Calculations on tetragonal TaO2(100) on top of rhombohedral InGaZnO4(11-20) with r2SCAN+rVV10 yield a minimum interfacial distance of 1.79 Å and a dipole potential step across the interface of 0.535 eV.
Calculations on hexagonal Zn(0001) on top of monoclinic AlGa3N4(010) [wurtzite (11-20)] with r2SCAN+rVV10 yield a minimum interfacial distance of 1.93 Å and a dipole potential step across the interface of -0.178 eV.
Calculations on Ir(001) on SnO2(101) (rutile structure) with r2SCAN+rVV10 (remark: this method failed a lab check: a work of adhesion's change between two substrates) yield an interfacial work of separation of 2.90 J m⁻², a work of adhesion (lesser of the work of separation and twice the metal surface energy) of 2.90 J m⁻² and a contact angle θ of 101 deg.
Calculations on tetragonal PtS(101) on top of monoclinic TaON(100) with r2SCAN+rVV10 yield an interfacial work of separation of 0.840 J m⁻², a minimum interfacial distance of 2.02 Å and a dipole potential step across the interface of 0.359 eV.
Calculations on hexagonal LiO(10-10) with a trigonal Sb2Te(0001) overlayer with r2SCAN+rVV10 with HSE06 band edges (remark: this method failed a lab check: a barrier's change between two metals on one substrate) yield an electron Schottky barrier of 3.21 eV and a hole Schottky barrier of 1.15 eV.
With r2SCAN, we obtain for orthorhombic Rh2ZrSi (space group Cmcm) a bulk modulus of 211 GPa.
Calculations on orthorhombic Mn5Co6Ga (space group Cmmm) with r2SCAN yield a magnetic moment of 1.7 Bohr magnetons per atom.
Calculations on a Gd3Si5/InAs(100) Schottky contact with r2SCAN with HSE06 band edges (remark: this method failed a lab check: a barrier's change between two contacts on one III–V crystal; this method failed a lab check: a barrier's change between two nitrides or other such compounds on Si or Ge; 4f levels left out) yield an electron Schottky barrier of -0.703 eV and a hole Schottky barrier of 0.952 eV.
With r2SCAN+rVV10, we obtain for Mo0.75W0.25S2/PtSe2 bilayer an interlayer binding energy of 15.9 meV Å⁻², a separation between the two sheets of 3.40 Å and an interlayer dipole step of 0.0477 eV.
With HSE06 + spin-orbit coupling, we obtain for the Zn0.625Cd0.375S/Zn0.625Cd0.375Se heterojunction, (110) orientation, at the in-plane lattice constant of Zn0.875Mg0.125Se a conduction band offset of Zn0.625Cd0.375Se with respect to Zn0.625Cd0.375S of 0.0210 eV, a valence band offset of Zn0.625Cd0.375S with respect to Zn0.625Cd0.375Se of -0.684 eV, a theoretical band gap Eg of Zn0.625Cd0.375S of 2.49 eV and a theoretical band gap Eg of Zn0.625Cd0.375Se of 1.83 eV.
Calculations on In(101) on LiNbO3(11−20) (lithium niobate structure) with r2SCAN+rVV10 yield a separation between the metal and substrate slabs of 2.37 Å.
Calculations on hexagonal Mg(10-10) on top of B2 TiTc(100), fit 4 with r2SCAN+rVV10 yield an interfacial work of separation of 3.45 J m⁻², a minimum interfacial distance of 2.74 Å and a work function difference (Mg minus TiTc) of -0.517 eV.
Calculations on hexagonal ZnO(0001)A on top of cubic Si(111), fit 2 with r2SCAN+rVV10 yield an interfacial work of separation of 2.52 J m⁻², a minimum interfacial distance of 1.62 Å and a dipole potential step across the interface of 0.847 eV.
With r2SCAN+rVV10, we obtain for hexagonal TaB2(10-11) on top of orthorhombic PbZrO3(100) a minimum interfacial distance of 2.08 Å and a dipole potential step across the interface of 0.995 eV.
With r2SCAN+rVV10, we obtain for hexagonal WSe2(0001) on top of tetragonal MgF2(101) an interfacial work of separation of 0.279 J m⁻², a minimum interfacial distance of 3.11 Å and a dipole potential step across the interface of 0.00201 eV.
Calculations on cubic ZrO2(111) with a cubic TiC(100) overlayer with r2SCAN+rVV10 with HSE06 band edges (remark: this method failed a lab check: a barrier's change between two metals on one substrate) yield an electron Schottky barrier of 1.75 eV and a hole Schottky barrier of 3.24 eV.
With r2SCAN with HSE06 band edges, we obtain for the a-HfO2/Re3Ti interface (remark: a learned potential made the glass; doubtful) a hole Schottky barrier of 4.03 eV.
Calculations on HfO2(010) (Pbca) on top of monoclinic HfZrO4(001) [ferroelectric hafnia (100)] with r2SCAN+rVV10 yield an interfacial work of separation of 3.72 J m⁻², a minimum interfacial distance of 2.04 Å and a dipole potential step across the interface of -0.331 eV.
With r2SCAN with hybrid band edges, we obtain for amorphous Pr0.6Al0.4O1.5 on GaN (remark: a learned potential made the glass; 4f levels left out) a valence band offset (barrier for holes) of 0.639 eV.
Calculations on the X1-La2SiO5(010)/anti-Ruddlesden-Popper Ca4P2O(001) heterojunction, fit 2 with r2SCAN+rVV10 with HSE06 band edges yield a valence band offset of La2SiO5 with respect to Ca4P2O of -3.73 eV and a conduction band offset of La2SiO5 with respect to Ca4P2O of 0.477 eV.
Calculations on the rock-salt CdO(100)/tetragonal SnO2(100) heterojunction, fit 3 with r2SCAN+rVV10 with HSE06 band edges yield a valence band offset of CdO with respect to SnO2 of 1.49 eV and a conduction band offset of CdO with respect to SnO2 of -0.485 eV.
Calculations on F-43m GaP(110) on F-43m BeS(110) with r2SCAN+rVV10 yield an interfacial work of separation of 0.303 J m⁻², a minimum interfacial distance of 2.19 Å and a dipole potential step across the interface of 0.170 eV.
With r2SCAN+rVV10, we obtain for Ag(001) on Al2O3(11−20) (corundum structure) (remark: this method failed a lab check: a work of adhesion's change between two substrates) an interfacial work of separation of 0.900 J m⁻², a work of adhesion (lesser of the work of separation and twice the metal surface energy) of 0.897 J m⁻² and a contact angle θ of 108 deg. Measurements on Ag on Al2O3 (α) find a work of adhesion of 0.436 J/m² ((0001) face, liquid metal, in Ar + H2, sessile drop contact angle).
Calculations on R-3m RbSmSe2(10-14) on Pn-3m SiC2N4(110) with r2SCAN+rVV10 with HSE06 band edges (remark: 4f levels left out) yield a valence band offset of RbSmSe2 with respect to SiC2N4 of 1.89 eV and a conduction band offset of RbSmSe2 with respect to SiC2N4 of -1.16 eV.